Computed values

With r2SCAN, we obtain for tetragonal NaLaS2 (I41/amd) (temperature: 300) a max-to-min anisotropy ratio of the phonon thermal conductivity at 300 K from r²SCAN BTE calculations of 1.74, a coherence fraction κC/(κP + κC) at 300 K from r2SCAN BTE calculations of 8 % and a Γ_4ph/Γ_total of heat-carrying phonons at 300 K (r2SCAN, BTE) of 32 %.